Relaxed structures from a DFT study of these cases:
- H2 adsorbed on TiN(111), with a full layer of O in the places of the next N, and H on one O in three, carrying the product of O-H* + MoF6 → O-MoF5* + HF
- the reaction MoF5* + H2 → MoHF4* + HF on TiN(111), with a full layer of O in the places of the next N, and H on one O in three, carrying the product of O-H* + MoF6 → O-MoF5* + HF

They can include metastable forms and reference structures, such as a clean host or a free molecule. Learned potentials proposed many of the starting structures, and made any amorphous part.

A slab (F5H3MoN36O24Ti48, net moment 1.2 μB), relaxed in r2SCAN+rVV10 with the first 48 atoms held:
117
Lattice="10.3475 0 0 -5.1737 8.9612 0 0 0 30" pbc="T T F"
O 1.725 0 6
O 6.898 0 6
O -0.862 1.494 6
O 4.312 1.494 6
O 1.725 2.987 6
O 6.898 2.987 6
O -0.862 4.481 6
O 4.312 4.481 6
O -3.449 5.974 6
O 1.725 5.974 6
O -0.862 7.468 6
O 4.312 7.468 6
Ti 3.449 0 6.95
Ti 8.623 0 6.95
Ti 0.862 1.494 6.95
Ti 6.036 1.494 6.95
Ti -1.725 2.987 6.95
Ti 3.449 2.987 6.95
Ti 0.862 4.481 6.95
Ti 6.036 4.481 6.95
Ti -1.725 5.974 6.95
Ti 3.449 5.974 6.95
Ti -4.312 7.468 6.95
Ti 0.862 7.468 6.95
N 0 0 8.17
N 5.174 0 8.17
N 2.587 1.494 8.17
N 7.761 1.494 8.17
N 0 2.987 8.17
N 5.174 2.987 8.17
N -2.587 4.481 8.17
N 2.587 4.481 8.17
N 0 5.974 8.17
N 5.174 5.974 8.17
N -2.587 7.468 8.17
N 2.587 7.468 8.17
Ti 1.725 0 9.389
Ti 6.898 0 9.389
Ti -0.862 1.494 9.389
Ti 4.312 1.494 9.389
Ti 1.725 2.987 9.389
Ti 6.898 2.987 9.389
Ti -0.862 4.481 9.389
Ti 4.312 4.481 9.389
Ti -3.449 5.974 9.389
Ti 1.725 5.974 9.389
Ti -0.862 7.468 9.389
Ti 4.312 7.468 9.389
N 3.447 -0.001 10.612
N 0.866 1.491 10.611
N 6.035 1.5 10.61
N -1.717 2.986 10.611
N 3.455 2.986 10.611
N 0.86 4.476 10.61
N 6.036 4.48 10.615
N -1.727 5.977 10.612
N 3.443 5.976 10.612
N -4.309 7.465 10.611
N 0.857 7.47 10.611
N 3.447 8.959 10.612
Ti 0 0 11.827
Ti 5.172 0.009 11.833
Ti 2.589 1.503 11.824
Ti 7.756 1.498 11.835
Ti 0.014 2.971 11.839
Ti 5.173 2.993 11.849
Ti 2.587 4.473 11.841
Ti 7.766 4.469 11.821
Ti 0.002 5.968 11.824
Ti 5.161 5.98 11.819
Ti -2.59 7.471 11.849
Ti 2.572 7.467 11.823
N -0.861 1.509 13.056
N 4.305 1.489 13.074
N 1.712 2.986 13.06
N 6.888 2.985 13.068
N -0.868 4.485 13.068
N 4.319 4.47 13.059
N -3.448 5.982 13.064
N 1.735 5.987 13.06
N -0.872 7.458 13.058
N 4.317 7.465 13.067
N 1.735 8.949 13.059
N -3.446 8.951 13.064
Ti 8.663 0.062 14.238
Ti 0.88 1.45 14.225
Ti 3.388 2.986 14.231
Ti 0.893 4.531 14.245
Ti 6.072 4.532 14.247
Ti 0.792 7.472 14.245
Ti 6.076 1.436 14.259
Ti 8.559 2.995 14.27
Ti 3.481 5.896 14.251
Ti -1.712 5.98 14.343
Ti -1.707 8.959 14.291
Ti 6.028 7.469 14.356
O 5.189 0.003 15.223
O 7.766 1.489 15.242
O -2.58 4.489 15.243
O 2.578 4.481 15.237
O 0.001 5.969 15.241
O 5.168 5.982 15.244
O -2.597 7.463 15.237
O 5.161 8.953 15.227
O 0.001 2.991 15.337
O 2.584 1.485 15.411
O 5.181 2.991 15.35
O 2.586 7.466 15.374
H 0.245 2.938 16.314
H 4.957 3.001 16.307
H 2.585 7.47 16.34
F 1.344 0.061 17.517
F 3.735 2.917 17.458
F 4.01 0.295 17.609
Mo 2.542 1.444 17.592
F 1.038 2.696 17.551
F 2.565 1.572 19.438

A slab (F5H5MoN36O24Ti48, net moment 1.3 μB), relaxed in r2SCAN+rVV10 with the first 48 atoms held:
119
Lattice="10.3475 0 0 -5.1737 8.9612 0 0 0 30" pbc="T T F"
O 1.725 0 6
O 6.898 0 6
O -0.862 1.494 6
O 4.312 1.494 6
O 1.725 2.987 6
O 6.898 2.987 6
O -0.862 4.481 6
O 4.312 4.481 6
O -3.449 5.974 6
O 1.725 5.974 6
O -0.862 7.468 6
O 4.312 7.468 6
Ti 3.449 0 6.95
Ti 8.623 0 6.95
Ti 0.862 1.494 6.95
Ti 6.036 1.494 6.95
Ti -1.725 2.987 6.95
Ti 3.449 2.987 6.95
Ti 0.862 4.481 6.95
Ti 6.036 4.481 6.95
Ti -1.725 5.974 6.95
Ti 3.449 5.974 6.95
Ti -4.312 7.468 6.95
Ti 0.862 7.468 6.95
N 0 0 8.17
N 5.174 0 8.17
N 2.587 1.494 8.17
N 7.761 1.494 8.17
N 0 2.987 8.17
N 5.174 2.987 8.17
N -2.587 4.481 8.17
N 2.587 4.481 8.17
N 0 5.974 8.17
N 5.174 5.974 8.17
N -2.587 7.468 8.17
N 2.587 7.468 8.17
Ti 1.725 0 9.389
Ti 6.898 0 9.389
Ti -0.862 1.494 9.389
Ti 4.312 1.494 9.389
Ti 1.725 2.987 9.389
Ti 6.898 2.987 9.389
Ti -0.862 4.481 9.389
Ti 4.312 4.481 9.389
Ti -3.449 5.974 9.389
Ti 1.725 5.974 9.389
Ti -0.862 7.468 9.389
Ti 4.312 7.468 9.389
N 3.447 0 10.613
N 0.866 1.491 10.611
N 6.036 1.499 10.611
N -1.717 2.986 10.612
N 3.455 2.986 10.61
N 0.859 4.476 10.611
N 6.036 4.48 10.615
N -1.727 5.977 10.613
N 3.444 5.976 10.612
N -4.309 7.466 10.611
N 0.857 7.47 10.611
N 3.447 8.959 10.613
Ti 0 0 11.829
Ti 5.172 0.008 11.834
Ti 2.589 1.502 11.825
Ti 7.758 1.497 11.837
Ti 0.014 2.971 11.839
Ti 5.173 2.992 11.849
Ti 2.587 4.472 11.839
Ti 7.766 4.469 11.822
Ti 0.002 5.968 11.825
Ti 5.162 5.98 11.816
Ti -2.59 7.471 11.849
Ti 2.571 7.467 11.823
N -0.86 1.509 13.059
N 4.306 1.489 13.073
N 1.711 2.985 13.059
N 6.888 2.985 13.068
N -0.869 4.485 13.069
N 4.32 4.471 13.056
N -3.448 5.981 13.064
N 1.734 5.988 13.058
N -0.872 7.458 13.06
N 4.317 7.465 13.065
N 1.734 8.949 13.061
N -3.446 8.952 13.065
Ti 8.662 0.061 14.243
Ti 0.879 1.449 14.227
Ti 3.39 2.987 14.23
Ti 0.895 4.532 14.241
Ti 3.481 5.897 14.245
Ti 0.793 7.474 14.247
Ti 3.465 0 14.29
Ti 6.074 1.438 14.262
Ti 8.558 2.995 14.27
Ti 6.07 4.529 14.25
Ti -1.711 5.982 14.346
Ti 6.028 7.467 14.354
O 5.188 0.004 15.225
O 7.765 1.489 15.242
O -2.58 4.49 15.244
O 2.581 4.482 15.237
O 0.002 5.968 15.243
O 5.167 5.982 15.243
O -2.6 7.464 15.24
O 5.161 8.948 15.224
O 0.001 2.991 15.342
O 5.18 2.991 15.345
O 2.587 1.489 15.413
O 2.588 7.462 15.368
H 0.258 2.985 16.309
H 4.927 2.988 16.306
H 2.608 7.406 16.335
F 1.199 2.864 17.517
F 3.879 2.874 17.49
F 1.177 0.255 17.576
F 3.953 0.265 17.571
Mo 2.555 1.476 17.592
H 2.844 5.93 17.776
H 3.251 6.485 18.066
F 2.58 1.545 19.445

A slab (F5H5MoN36O24Ti48, net moment 1.2 μB), relaxed in r2SCAN+rVV10 with the first 48 atoms held:
119
Lattice="10.3475 0 0 -5.1737 8.9612 0 0 0 30" pbc="T T F"
O 1.725 0 6
O 6.898 0 6
O -0.862 1.494 6
O 4.312 1.494 6
O 1.725 2.987 6
O 6.898 2.987 6
O -0.862 4.481 6
O 4.312 4.481 6
O -3.449 5.974 6
O 1.725 5.974 6
O -0.862 7.468 6
O 4.312 7.468 6
Ti 3.449 0 6.95
Ti 8.623 0 6.95
Ti 0.862 1.494 6.95
Ti 6.036 1.494 6.95
Ti -1.725 2.987 6.95
Ti 3.449 2.987 6.95
Ti 0.862 4.481 6.95
Ti 6.036 4.481 6.95
Ti -1.725 5.974 6.95
Ti 3.449 5.974 6.95
Ti -4.312 7.468 6.95
Ti 0.862 7.468 6.95
N 0 0 8.17
N 5.174 0 8.17
N 2.587 1.494 8.17
N 7.761 1.494 8.17
N 0 2.987 8.17
N 5.174 2.987 8.17
N -2.587 4.481 8.17
N 2.587 4.481 8.17
N 0 5.974 8.17
N 5.174 5.974 8.17
N -2.587 7.468 8.17
N 2.587 7.468 8.17
Ti 1.725 0 9.389
Ti 6.898 0 9.389
Ti -0.862 1.494 9.389
Ti 4.312 1.494 9.389
Ti 1.725 2.987 9.389
Ti 6.898 2.987 9.389
Ti -0.862 4.481 9.389
Ti 4.312 4.481 9.389
Ti -3.449 5.974 9.389
Ti 1.725 5.974 9.389
Ti -0.862 7.468 9.389
Ti 4.312 7.468 9.389
N 3.446 0 10.612
N 0.866 1.492 10.612
N 6.035 1.498 10.61
N -1.716 2.985 10.612
N 3.455 2.986 10.61
N 0.859 4.476 10.612
N 6.037 4.48 10.614
N -1.727 5.978 10.612
N 3.443 5.975 10.612
N -4.309 7.466 10.611
N 0.857 7.47 10.611
N 3.447 8.958 10.612
Ti -0.001 0.001 11.829
Ti 5.171 0.007 11.832
Ti 2.587 1.504 11.826
Ti 7.757 1.496 11.834
Ti 0.014 2.97 11.842
Ti 5.175 2.992 11.847
Ti -2.581 4.469 11.82
Ti 2.585 4.472 11.841
Ti 0.001 5.969 11.829
Ti 5.162 5.979 11.814
Ti -2.589 7.473 11.848
Ti 2.571 7.465 11.822
N -0.858 1.509 13.059
N 4.305 1.488 13.071
N 1.71 2.985 13.064
N 6.886 2.986 13.063
N -0.866 4.485 13.069
N 4.321 4.472 13.055
N -3.449 5.978 13.063
N 1.735 5.989 13.061
N -0.872 7.459 13.061
N 4.317 7.465 13.063
N 1.735 8.948 13.06
N -3.446 8.953 13.065
Ti 8.664 0.064 14.24
Ti 0.889 1.446 14.235
Ti 3.396 2.988 14.23
Ti 0.902 4.536 14.244
Ti 3.485 5.9 14.245
Ti 0.792 7.475 14.249
Ti 6.071 1.443 14.257
Ti 8.552 2.992 14.257
Ti 6.069 4.525 14.255
Ti -1.71 5.978 14.343
Ti -1.703 8.955 14.289
Ti 6.03 7.466 14.352
O 5.188 0.009 15.234
O 7.763 1.488 15.239
O -2.58 4.487 15.245
O 2.591 4.485 15.233
O 0.001 5.968 15.245
O 5.17 5.981 15.242
O -2.603 7.459 15.235
O 5.161 8.941 15.222
O 5.18 2.988 15.336
O 2.589 1.493 15.413
O -0.006 2.99 15.353
O 2.59 7.466 15.373
H 4.946 2.912 16.316
H 0.128 3.015 16.32
H 2.598 7.468 16.339
F 3.662 0.007 17.487
F 1.569 3.066 17.455
F 0.99 0.54 17.628
Mo 2.595 1.494 17.595
F 4.196 2.622 17.559
H -1.633 2.913 17.802
H -1.092 2.55 18.162
F 2.631 1.549 19.446

A slab (F5H3MoN36O24Ti48, net moment 1.2 μB), relaxed in r2SCAN+rVV10 with the first 48 atoms held:
117
Lattice="10.3475 0 0 -5.1737 8.9612 0 0 0 30" pbc="T T F"
O 1.725 0 6
O 6.898 0 6
O -0.862 1.494 6
O 4.312 1.494 6
O 1.725 2.987 6
O 6.898 2.987 6
O -0.862 4.481 6
O 4.312 4.481 6
O -3.449 5.974 6
O 1.725 5.974 6
O -0.862 7.468 6
O 4.312 7.468 6
Ti 3.449 0 6.95
Ti 8.623 0 6.95
Ti 0.862 1.494 6.95
Ti 6.036 1.494 6.95
Ti -1.725 2.987 6.95
Ti 3.449 2.987 6.95
Ti 0.862 4.481 6.95
Ti 6.036 4.481 6.95
Ti -1.725 5.974 6.95
Ti 3.449 5.974 6.95
Ti -4.312 7.468 6.95
Ti 0.862 7.468 6.95
N 0 0 8.17
N 5.174 0 8.17
N 2.587 1.494 8.17
N 7.761 1.494 8.17
N 0 2.987 8.17
N 5.174 2.987 8.17
N -2.587 4.481 8.17
N 2.587 4.481 8.17
N 0 5.974 8.17
N 5.174 5.974 8.17
N -2.587 7.468 8.17
N 2.587 7.468 8.17
Ti 1.725 0 9.389
Ti 6.898 0 9.389
Ti -0.862 1.494 9.389
Ti 4.312 1.494 9.389
Ti 1.725 2.987 9.389
Ti 6.898 2.987 9.389
Ti -0.862 4.481 9.389
Ti 4.312 4.481 9.389
Ti -3.449 5.974 9.389
Ti 1.725 5.974 9.389
Ti -0.862 7.468 9.389
Ti 4.312 7.468 9.389
N 3.446 0 10.612
N 0.866 1.491 10.61
N 6.035 1.499 10.609
N -1.716 2.986 10.612
N 3.455 2.986 10.61
N 0.859 4.477 10.611
N 6.036 4.48 10.614
N -1.727 5.977 10.611
N 3.443 5.975 10.611
N -4.309 7.466 10.61
N 0.857 7.47 10.61
N 3.447 8.958 10.612
Ti 0.001 0 11.828
Ti 5.172 0.009 11.831
Ti 2.588 1.503 11.824
Ti 7.757 1.497 11.834
Ti 0.014 2.97 11.838
Ti 5.173 2.992 11.847
Ti -2.58 4.47 11.819
Ti 2.586 4.473 11.841
Ti 0.001 5.969 11.824
Ti 5.161 5.979 11.815
Ti -2.59 7.471 11.847
Ti 2.571 7.465 11.823
N -0.86 1.509 13.058
N 4.305 1.489 13.072
N 1.711 2.985 13.06
N 6.888 2.986 13.066
N -0.868 4.485 13.068
N 4.32 4.471 13.057
N -3.449 5.98 13.064
N 1.734 5.989 13.06
N -0.872 7.459 13.059
N 4.316 7.464 13.064
N 1.734 8.95 13.058
N -3.446 8.952 13.064
Ti 8.662 0.062 14.238
Ti 0.881 1.448 14.229
Ti 3.39 2.987 14.231
Ti 0.897 4.534 14.24
Ti 3.482 5.897 14.249
Ti 0.793 7.473 14.245
Ti 6.072 1.439 14.26
Ti 8.556 2.994 14.267
Ti 6.069 4.529 14.251
Ti -1.712 5.98 14.347
Ti -1.708 8.958 14.289
Ti 6.028 7.468 14.352
O 5.189 0.005 15.225
O 7.764 1.489 15.239
O -2.58 4.489 15.243
O 2.583 4.48 15.236
O 0 5.969 15.242
O 5.169 5.981 15.242
O -2.6 7.463 15.239
O 5.16 8.947 15.221
O -0.001 2.991 15.344
O 5.18 2.989 15.341
O 2.587 1.49 15.416
O 2.587 7.465 15.373
H 0.245 2.996 16.307
H 4.927 2.969 16.306
H 2.589 7.469 16.339
F 3.889 0.192 17.546
F 3.967 2.805 17.514
F 1.28 2.903 17.503
F 1.121 0.316 17.596
Mo 2.563 1.472 17.594
F 2.597 1.533 19.444

A slab (F4H4MoN36O24Ti48, net moment 1.5 μB), relaxed in r2SCAN+rVV10 with the first 48 atoms held:
117
Lattice="10.3475 0 0 -5.1737 8.9612 0 0 0 30" pbc="T T F"
O 1.725 0 6
O 6.898 0 6
O -0.862 1.494 6
O 4.312 1.494 6
O 1.725 2.987 6
O 6.898 2.987 6
O -0.862 4.481 6
O 4.312 4.481 6
O -3.449 5.974 6
O 1.725 5.974 6
O -0.862 7.468 6
O 4.312 7.468 6
Ti 3.449 0 6.95
Ti 8.623 0 6.95
Ti 0.862 1.494 6.95
Ti 6.036 1.494 6.95
Ti -1.725 2.987 6.95
Ti 3.449 2.987 6.95
Ti 0.862 4.481 6.95
Ti 6.036 4.481 6.95
Ti -1.725 5.974 6.95
Ti 3.449 5.974 6.95
Ti -4.312 7.468 6.95
Ti 0.862 7.468 6.95
N 0 0 8.17
N 5.174 0 8.17
N 2.587 1.494 8.17
N 7.761 1.494 8.17
N 0 2.987 8.17
N 5.174 2.987 8.17
N -2.587 4.481 8.17
N 2.587 4.481 8.17
N 0 5.974 8.17
N 5.174 5.974 8.17
N -2.587 7.468 8.17
N 2.587 7.468 8.17
Ti 1.725 0 9.389
Ti 6.898 0 9.389
Ti -0.862 1.494 9.389
Ti 4.312 1.494 9.389
Ti 1.725 2.987 9.389
Ti 6.898 2.987 9.389
Ti -0.862 4.481 9.389
Ti 4.312 4.481 9.389
Ti -3.449 5.974 9.389
Ti 1.725 5.974 9.389
Ti -0.862 7.468 9.389
Ti 4.312 7.468 9.389
N 0.864 1.492 10.61
N 6.036 1.5 10.611
N -1.719 2.986 10.612
N 3.456 2.988 10.609
N 0.859 4.476 10.61
N 6.037 4.482 10.615
N -1.727 5.975 10.613
N 3.445 5.977 10.612
N -4.309 7.466 10.611
N 0.858 7.468 10.611
N -1.726 8.959 10.611
N 3.445 8.959 10.612
Ti 5.175 0.007 11.827
Ti 10.343 0 11.824
Ti 2.59 1.502 11.818
Ti 7.758 1.497 11.842
Ti 0.009 2.972 11.837
Ti 5.176 2.995 11.843
Ti 2.588 4.478 11.836
Ti 7.765 4.469 11.827
Ti 0.003 5.968 11.827
Ti 5.162 5.978 11.821
Ti -2.588 7.468 11.842
Ti 2.572 7.468 11.826
N -0.861 1.509 13.059
N 4.308 1.487 13.067
N 1.711 2.987 13.054
N 6.888 2.986 13.072
N -0.868 4.484 13.071
N 4.321 4.471 13.058
N -3.449 5.979 13.067
N 1.735 5.988 13.06
N -0.872 7.46 13.058
N 4.317 7.466 13.068
N -3.447 8.95 13.058
N 1.733 8.95 13.062
Ti 8.664 0.061 14.241
Ti 0.884 1.448 14.225
Ti 3.387 2.984 14.227
Ti 0.893 4.532 14.246
Ti 3.481 5.898 14.25
Ti 0.793 7.473 14.245
Ti 3.464 0.003 14.298
Ti 6.072 1.442 14.266
Ti 8.563 2.991 14.276
Ti 6.068 4.524 14.258
Ti -1.713 5.974 14.342
Ti 6.028 7.466 14.356
O 5.178 0.004 15.23
O 7.764 1.487 15.245
O -2.58 4.488 15.247
O 2.583 4.476 15.233
O 0.001 5.969 15.241
O 5.167 5.983 15.245
O -2.595 7.468 15.235
O 5.17 8.952 15.229
O 2.588 1.485 15.319
O 0.014 2.988 15.35
O 5.165 2.986 15.356
O 2.587 7.468 15.376
H 0.281 2.964 16.319
H 4.894 2.969 16.316
H 2.587 7.48 16.342
F 3.895 2.852 17.532
F 1.171 2.832 17.552
F 3.948 0.239 17.722
Mo 2.553 1.466 17.73
F 1.183 0.221 17.76
H 2.587 1.617 19.395
